chalcopyrite copper gallium telluride by HSE06+D3 -> calculated minimum direct band gap 1.58 eV, D_calc 6.15 g cm⁻³, E_compound − E_competing phases -46 meV atom⁻¹; vs expt.: band gap 1.18 eV (chalcopyrite), density 5.95 g/cm³ (chalcopyrite, 298 K)
Zn15RhO16 (Cm) by r²SCAN -> calculated VBM–CBM gap 0.46 eV
tetragonal BaGaBi2 (I4/mmm, tetragonal) by r2SCAN+rVV10 -> shear modulus μ 11 GPa, E 30 GPa
orthorhombic RbSn3Te4 (Cmmm, orthorhombic) by r2SCAN+rVV10 -> D_calc 5.87 g cm⁻³, E_compound − E_competing phases 84 meV atom⁻¹, cohesion energy 3.07 eV per atom, DOS at the Fermi level 0.56 per eV per atom
chalcopyrite ZnGeSb2 (I-42d), (114) surface by r²SCAN -> surface energy 0.59 J m⁻²
Ca2Pd3Cu (R-3m), (01-12) surface by r2SCAN+rVV10 -> surface energy 1.36 J m⁻²
trigonal BaCu2GeS4 (P3_121, trigonal) by r²SCAN -> electron band mass 0.25 m_0
tetragonal Cu2HgGeTe4 (I-42m, tetragonal) by HSE06+D3 -> cell volume per atom 27.3 Å³ per atom
rhombohedral Hf4C3N (R-3m, rhombohedral) by r²SCAN -> shear modulus μ 201 GPa, E 476 GPa
trigonal AgAlP2Se6 (P312, trigonal) by r2SCAN+rVV10 -> cell volume per atom 23.9 Å³ per atom
orthorhombic Sr5In2Bi6 (Pbam, orthorhombic) by r2SCAN+rVV10 -> equilibrium crystal shape (ECS) elongation 1.1, Wulff shape flatness 1.3, proportion of the equilibrium particle surface occupied by the dominant facet type 35 %, ⟨γ⟩_Wulff 0.60 J m⁻², formation energy at a particle size of 5 nm -0.687 eV per atom, equilibrium morphology sphericity 0.93
orthorhombic Cs2HfSe3 (Cmcm, orthorhombic), (2 0 1) face by r2SCAN+rVV10 -> surface energy 0.32 J m⁻²
MnNiAl2 (P4/mmm), (101) surface by r²SCAN -> vacuum work function 4.28 eV
LaAuO (P4/nmm) by HSE06 -> calculated minimum direct band gap 0.86 eV
CuNb3O8 (P21/c) by r2SCANh -> enthalpy of formation -2.59 eV per atom
Na2Mn(SO4)2 (C2/c) by r2SCAN+U -> enthalpy of formation -1.96 eV per atom; vs expt.: Na2Mn(SO4)2 (phase not stated): formation enthalpy -585.5 kcal/mol, or -1.953 eV/atom (298 K)